isolated slab with 8 metal-atom layers built from bulk ferroelectric Pca21 HfO2 in the (111) orientation, polar axis [001], positive face: F⁻ added, negative face: O → F, 1 each per 45 Å²
functional: r2SCAN+rVV10
remark: not checked against measurements
mean bond length of F bound to 1 cation (at the polarization's positive face): 1.94 Å
mean Bader charge of F bound to 1 cation (at the polarization's positive face): -0.72 e
mean bond length of O bound to 2 cations (at the polarization's positive face): 1.98 Å
mean Bader charge of O bound to 2 cations (at the polarization's positive face): -1.24 e
mean bond length of O bound to 3 cations (at the polarization's positive face): 2.15 Å
mean Bader charge of O bound to 3 cations (at the polarization's positive face): -1.33 e

4H-silicon carbide, interstitial tantalum (Ta_i)
functional: DD-RSH-CAM
remark: a lower state may be missing; spin-orbit coupling matters here, and is left out; less sure for a partly filled d or f shell; this method missed its lab check
transition level above valence band (+4/+3): 0.40 eV
transition level below conduction band (+4/+3): 2.94 eV
transition level above valence band (+3/+2): 1.22 eV
transition level below conduction band (+3/+2): 2.12 eV
transition level above valence band (+2/+1): 1.78 eV
transition level below conduction band (+2/+1): 1.56 eV

gas-phase dissociative electron attachment e⁻ + RuCp(dmpd) → Ru(dmpd)⁻ + Cp, dmpd: 2,4-dimethylpentadienyl
functional: r2SCAN-D4//ωB97X-D3(BJ)
remark: not checked against measurements
thermochemical threshold energy at 0 K: 4.49 eV

amorphous indium gallium zinc oxide with an atomic ratio of In:Ga:Zn = 4:1:1, O atom (neighbours Ga at 1.82 Å (which has 4 O), Zn at 1.85 Å (4 O), In at 2.22 Å (4 O); 3.37 Å from the defect) at an O vacancy (charge 0; the missing O was bonded to 3 In and 1 Ga; nearest metals Ga at 1.5 Å, In at 1.8 Å, In at 2.3 Å, In at 2.8 Å and In at 3.8 Å)
functional: LAK ΔSCF on r2SCAN geometries
remark: not checked against measurements; a learned potential made the glass
core-level O 1s binding-energy shift (relative to its element's mean in the defect-free film): 0.16 eV

gas-phase dissociative ionization e⁻ + AsH2(OtBu) → AsH(OtBu) + H⁺ + 2 e⁻
functional: PBE0-D3(BJ)//ωB97X-D3(BJ)
remark: not checked against measurements
thermochemical threshold energy at 0 K: 16.43 eV

the gas-phase ligand exchange SiHCl3 + SiH(CH3)3 → SiH2Cl2 + SiCl(CH3)3
functional: transition-state theory with Eckart tunneling on PBE0-D3(BJ)//ωB97X-D3(BJ)
remark: not checked against measurements
log10 of the rate constant in cm³ molecule⁻¹ s⁻¹ (100 °C, high-pressure limit): -35.0
log10 of the rate constant in cm³ molecule⁻¹ s⁻¹ (200 °C, high-pressure limit): -30.7
log10 of the rate constant in cm³ molecule⁻¹ s⁻¹ (300 °C, high-pressure limit): -27.9
log10 of the rate constant in cm³ molecule⁻¹ s⁻¹ (400 °C, high-pressure limit): -25.9

clean (110)-oriented InP surface, surface In atom (bonded to 3 P, and to O of the adsorbate; 0.5 Å below the adsorbate-free surface's top heavy atom) beside intact adsorbed acetic acid, surface concentration Γ = 0.68 nm⁻²
functional: HSE06 ΔSCF on r2SCAN+rVV10 geometries
remark: its lab check passed, but had no case like this; its calibration, in a metal, may not carry over
core-level In 3d5/2 binding energy (from the vacuum level of the adsorbate-free surface, calibrated to one measured line): 449.29 eV

a free-standing (001) film of 6 cation layers cut from polar orthorhombic (Pca21) Hf0.5Zr0.5O2, polar axis c, Hf and Zr in alternate planes, in-plane lattice relaxed, with areas as cut, bare, faces named by its polarization as cut
functional: HSE06 on r2SCAN+rVV10 geometries
remark: not checked against measurements
energy of the crystal that it was cut from relative to the bulk monoclinic (P21/c) phase: 67.1 meV per cation

Cu2TiAl in Fm-3m, (110) top surface, current along [1-10], single crystal with fully diffuse surfaces
functional: r2SCAN + a Boltzmann size-effect model
remark: not checked against measurements; its bulk resistivity comes from a calculation that missed its lab check
square-wire resistivity at 295 K (5 nm wide): 40.2 μΩ cm
square-wire resistivity at 295 K (10 nm wide): 27.0 μΩ cm
square-wire resistivity at 295 K (20 nm wide): 20.7 μΩ cm

non-crystalline Si3N4 with 4.3 surface NH2 and 4.3 surface NH per square nanometer, bis(cyclopentadienyl)dimethylhafnium adsorbed on a full inhibitor layer of acetylacetone (enol) (bound by Hacac + NH2* → C5H7O2* + NH3; 3.4 per nm²), surface cell area 1.16 nm²
functional: transition-state theory on rev-vdW-DF2//r2SCAN+rVV10
remark: not checked against measurements; one patch of a glass that a learned potential made; the slab has a lower form; with estimated vibrations
Arrhenius activation energy of molecular desorption (250 °C): 0.55 eV
log10 of the rate constant of molecular desorption in s⁻¹ (150 °C): 11.2
log10 of the rate constant of molecular desorption in s⁻¹ (250 °C): 12.5

pair of neutral C and Al atoms in vacuum, lowest state found, referenced to the free atoms
functional: scalar-relativistic PBE0
remark: not checked against measurements
interaction energy (0.07 Å apart): 10149.9 eV
interaction energy (0.1 Å apart): 6034.0 eV
interaction energy (0.125 Å apart): 4237.9 eV
interaction energy (0.15 Å apart): 3127.7 eV
interaction energy (0.2 Å apart): 1898.7 eV
interaction energy (0.25 Å apart): 1258.6 eV

H-terminated Si(001)-(2×1) apart from the reaction site, with one subsurface Sn atom directly below the reaction site, reaction Ge2H6(g) → GeH3* + GeH3* (dissociative adsorption) at the two atoms of one dimer (bare Si and bare Si), 2.36 nm² supercell
functional: rev-vdW-DF2//r2SCAN+rVV10
remark: not checked against measurements
adsorption energy before reaction (negative if bound): -0.52 eV
reaction energy (from the separated reactants to the product): -2.40 eV

SiCl4/Si(111):CH3, with each top-layer Si bonded to a single CH3, not dissociated, surface concentration 0.87E14 cm-2
functional: ωB97M-V//r2SCAN+rVV10
remark: not checked against measurements
adsorption energy (negative if bound): -0.37 eV

amorphous phase of InGaZnO4 (270 K/ps quench), In atom (bonded to 5 O; 3.46 Å from the defect) at interstitial H (charge +1; as a hydroxyl; nearest metals Zn at 2.6 Å, Zn at 2.6 Å, Zn at 2.7 Å, In at 2.9 Å and Ga at 3.1 Å)
functional: HSE06 on r2SCAN geometries
remark: such values missed their lab check, which had only other elements; a learned potential made the glass
quadrupole coupling C_Q of ¹¹⁵In: 252 MHz

reaction Co(CO)3(NO)(g) + 2 SiH4(g) → CoSi2(s) + 3 CO(g) + 4 H2(g) + NO(g)
functional: r2SCAN+rVV10//rev-vdW-DF2
remark: this method missed its lab check, putting depositions too far uphill
electronic reaction energy: 1.99 eV
reaction free energy with each gas at 1 bar (200 °C): -1.22 eV
reaction free energy with each gas at 1 bar (300 °C): -1.82 eV
reaction free energy with each gas at 1 bar (400 °C): -2.43 eV

CoCp(CO)2 adsorbed on Co/Si-terminated CoSi(100)
functional: r2SCAN+rVV10//rev-vdW-DF2
remark: the same calculation in rev-vdW-DF2 missed its lab check on binding energies; the slab's lower magnetic state isn't used
harmonic free energy of adsorption at 10 Pa (200 °C): -1.08 eV
harmonic free energy of adsorption at 10 Pa (300 °C): -0.79 eV
harmonic free energy of adsorption at 10 Pa (400 °C): -0.51 eV

Li2Pt in P6/mmm
functional: r2SCAN meta-GGA
remark: not checked against measurements; the phonons aren't converged; the lattice has imaginary phonons at 295 K in one or more functionals
product ρλ of resistivity and mean free path (constant mean free path, along a): 26.2 ×10⁻¹⁶ Ω m²
product ρλ of resistivity and mean free path (constant mean free path, along c): 6.71 ×10⁻¹⁶ Ω m²
product ρλ of resistivity and mean free path (constant mean free path, averaged over directions): 13.3 ×10⁻¹⁶ Ω m²

the aqueous equilibrium [NiF3(H2O)3]⁻ ⇌ [NiF3(OH)(H2O)2]²⁻ + H⁺
functional: PBE0-D3(BJ)/SMD//B3LYP-D4 with no outer waters and a literature proton hydration energy
remark: the same calculation in ωB97M-V/SMD missed its lab check; the method's mean absolute error on like measurements is 4.1 log units; a species may have a lower form
pKa at 25 °C: 17.8

C6H19N4⁺(aq), singlet, protonated at amine N; ligand, in any protonation state: triethylenetetramine
functional: B3LYP-D4/C-PCM with 12 explicit outer waters
mean number of hydrogen bonds donated to the outer waters: 2
mean number of hydrogen bonds accepted from the outer waters: 2

silicon-rich a-SiN:H ([H] = 13 at.%, cell composition Si52N56H16), reaction Si-N + NH3 → Si-NH2 + H-N of one molecule with one Si-N bond, mean value for 3 representative bonds
functional: r2SCAN on r2SCAN+rVV10 geometries
remark: barely checked against measurements; the glass is a bond-switching model; probably about 0.2 eV too low, to judge by coupled cluster on molecules; many such bonds gave no path; at some sites the attacked bond doesn't fully break; at some sites it includes a lasting rearrangement of the glass; at some sites a higher saddle may lie on the way
transition-state energy (relative to the free gas and the empty glass): 2.80 eV

WSi2 (tungsten disilicide) in I4/mmm, (101) facet, outer planes as cut: Si/W/Si/Si at depths of 0.0/1.0/2.0/3.0 Å, axes: 3.2 × 3.2 × 7.9 Å
functional: RPBE//rev-vdW-DF2
remark: not checked against measurements
surface energy: 1.95 J/m2

gaseous SnH2Br, name: bromodihydridotin
functional: ωB97M-V without VV10//ωB97X-D3(BJ)
dipole moment: 2.23 D

Cl substituting for Co at the coincidence interface of B20 CoSi(001) with Ti-terminated TiN(111), 1 solute per 1.15 nm², 6:15 surface unit cell match, twist angle 0°, TiN strain 1.5% and -2.4%
functional: r2SCAN meta-GGA
remark: not checked against measurements; an idealized interface, with no sites tried inside the TiN; the host has moments that may be an artifact; the interface was relaxed in a higher electronic state; the conductor would break within itself first
free-surface segregation energy from a substitutional site in bulk CoSi (negative if bound) (solute on the TiN fracture surface): -9.50 eV

Ag2BiO3 in Pnna, r2SCAN-optimized geometry with lattice parameters a < b < c
functional: LAK
remark: its Fermi surface is small, so slight doping could change this greatly
ballistic conductance per area (across the (001) plane): 0.0227 ×10¹⁵ S/m²
ballistic conductance per area (across the (100) plane): 0.0276 ×10¹⁵ S/m²
ballistic conductance per area (across the (010) plane): 0.0595 ×10¹⁵ S/m²
ballistic conductance per area (across the (110) plane): 0.0434 ×10¹⁵ S/m²
ballistic conductance per area (across the (101) plane): 0.0287 ×10¹⁵ S/m²
ballistic conductance per area (across the (011) plane): 0.0520 ×10¹⁵ S/m²

Mo (molybdenum) in Im-3m, substitutional W (Mo site) at the 1/2⟨111⟩ dislocation of screw character, b = 1/2⟨111⟩, line direction ⟨111⟩, defect spacing of 8.1 Å along the line
functional: DFT (PBEsol)
distance from W to its nearest atom (in the bulk): 2.71 Å
Löwdin charge of W (in the bulk): 0.13 e

R3m InGaZnO4 with 11.1% of the Zn atoms replaced by Nb (1.4×10²¹ cm⁻³), crystalline, separate Ga and Zn layers, periodic dopants (q = 0), undoped r2SCAN cell, w/o SOC
functional: TASK on r2SCAN geometries
remark: the same calculation in HSE06 missed its lab check
calculated change in the band gap (undoped host with as many electrons in jellium): -0.034 eV
rise of the absorption edge (undoped host with as many electrons in jellium): 1.244 eV
optical effective mass (undoped host with as many electrons in jellium): 0.473 m_e
unscreened plasma energy (undoped host with as many electrons in jellium): 1.99 eV

Si–C bond cleavage in Si(CH2SiH3)2F-CH2SiH3 (SiC or SiCO cluster model) via acid hydrolysis with H3O⁺ in water, 3 additional explicit water molecules, 1 M etchant, direct pathway without adduct formation
functional: PBE0-D3(BJ)/SMD//B3LYP-D4
remark: this method missed its lab check; the change with temperature is unreliable; probably too high, as the hydronium must stay beside the bond
log10 of the Eyring rate per bond in s⁻¹ (80 °C, 1 mol/L of etchant): -13.3
log10 of the Eyring rate per bond in s⁻¹ (160 °C, 1 mol/L of etchant): -10.0

SiH2Cl2(ads) → SiH2Cl(ads) + Cl(ads) on TiSi(210) (Si termination, b < c < a setting)
functional: RPBE//rev-vdW-DF2
remark: not checked against measurements
reaction energy (each species adsorbed separately): -0.41 eV

initially bare TiN(111), ending in Ti, after replacing 1.1 N per nm² by 3 Cl each, 0.93 nm² supercell
functional: r2SCAN+rVV10
remark: its electronic state is in doubt
mean Bader charge before the modification (surface Ti bonded to 1 Cl of the added atoms): 1.04 e
mean Bader charge after the modification (surface Ti bonded to 1 Cl of the added atoms): 1.13 e
mean length of the intact back bonds to N before the modification (surface Ti bonded to 1 Cl of the added atoms): 2.059 Å
mean length of the intact back bonds to N after the modification (surface Ti bonded to 1 Cl of the added atoms): 2.057 Å

α-cristobalite SiO2(101) with 4.9 single silanols per nm², etch step (*O)3Si(OH) + HF(g) + MeOH(g) → (*O)3SiF + CH3OH(g) + H2O(g) (HF replacing OH, with MeOH as the proton's relay), 1.63 nm² cell
functional: transition-state theory on HSE06-D3(BJ)//r2SCAN+rVV10
remark: r2SCAN+rVV10 missed its lab check on barriers; the products lie above the transition state
log10 of the rate constant of crossing the barrier in s⁻¹ (from the adsorbed state, 25 °C): -5.1
log10 of the rate constant of crossing the barrier in s⁻¹ (from the adsorbed state, 250 °C): 2.1
log10 of the rate constant of crossing the barrier in s⁻¹ (from the adsorbed state, 600 °C): 5.9

antipolar Pbca phase of ZrO2 with 6.25% of the cations replaced by La, another 3.12% by Ti and 1.56% of the O atoms removed for charge compensation, fully relaxed, single Zr29La2TiO63 SQS
functional: DFT-LDA
remark: not checked against measurements
shortest edge of the pseudocubic cell: 5.009 Å
middle edge of the pseudocubic cell: 5.065 Å
longest edge of the pseudocubic cell: 5.222 Å

Σ83 (119)[1-10] symmetric tilt grain boundary in diamond-cubic Ge
functional: r2SCAN meta-GGA
remark: a lower structure may exist; may depend on the cell's size
shortest Ge-Ge distance: 2.38 Å